Computed values

Ga2AsBi in R3m by MACE-MPA-0 (machine-learned potential) => V/N 28.5 A^3/atom